DFT results

compound & method & result \\
\hline
Pb(110)/AlNbO$_4$(001) interface & r2SCAN+rVV10 & minimum interfacial distance 3.00 Å; interface dipole potential 0.244 eV \\
Zr(0001)/Al$_5$C$_3$N(0001) interface & r2SCAN+rVV10 & minimum interfacial distance 2.45 Å; interface dipole potential 0.846 eV \\
V$_2$AlC(10$\bar{1}$0)/TiO$_2$(110) (P4$_2$/mnm) interface & r2SCAN+rVV10 & minimum interfacial distance 1.87 Å; interface dipole potential -0.736 eV \\
PdTe(10$\bar{1}$0)/LaSeF(10$\bar{1}$2) interface & r2SCAN+rVV10 & minimum interfacial distance 2.68 Å; interface dipole potential 1.16 eV \\
LiGa(111)/Na$_2$Te(111) interface & r2SCAN+rVV10 & minimum interfacial distance 2.68 Å; interface dipole potential 0.730 eV \\
Ag(111)/MgWO$_4$(010) interface & r2SCAN+rVV10 & minimum interfacial distance 2.55 Å; interface dipole potential 0.633 eV \\
TiRu(110)/Bi$_4$Si$_3$O$_{12}$(110) interface & r2SCAN+rVV10 & minimum interfacial distance 1.85 Å; interface dipole potential 0.405 eV \\
Os(0001)/Sb$_2$Se$_3$(100) interface & r2SCAN+rVV10 & minimum interfacial distance 2.44 Å; interface dipole potential 0.641 eV \\
Nb$_3$Te$_4$(10$\bar{1}$0)/PrAlO$_3$(01$\bar{1}$2) interface, lattice match 3 & r2SCAN+rVV10 & minimum interfacial distance 1.85 Å \\
Fm-3m DyH2(111) on F-43m GaSb(110) & r2SCAN+rVV10 & minimum interfacial distance 2.67 Å; interface dipole potential -1.31 eV \\
Pt$_2$Si(112)/ZnAl$_2$S$_4$(110) interface & r2SCAN+rVV10 & minimum interfacial distance 2.29 Å; interface dipole potential -0.0200 eV \\
Cu(100)/HfO$_2$(010) (Pbca) interface & r2SCAN+rVV10 & minimum interfacial distance 1.92 Å; interface dipole potential 0.110 eV \\
Fm-3m Ag(100) on P4/nmm LaSF(001) & r2SCAN+rVV10 & minimum interfacial distance 2.76 Å; interface dipole potential -0.293 eV \\
Pm-3m NiAl(111) on R-3m Sr3P2O8(0001) & r2SCAN+rVV10 & minimum interfacial distance 2.07 Å; interface dipole potential 2.33 eV \\
HoHg(100)/AlInP$_2$(001) [zincblende (100)] interface & r2SCAN+rVV10 & minimum interfacial distance 2.71 Å; interface dipole potential -0.378 eV \\
SmRh(110)/InAs(110) interface & r2SCAN+rVV10 & minimum interfacial distance 2.54 Å; interface dipole potential -0.806 eV \\